formula  space group  case  method  result
AuNb₃Zn  P2₁3  -  DFT (r2SCAN)  bulk modulus 181 GPa
Ga3Se4  P-43m  (100) surface  DFT (r2SCAN)  H₂O adsorption energy ΔE_ads in the molecular state from r2SCAN -0.69 eV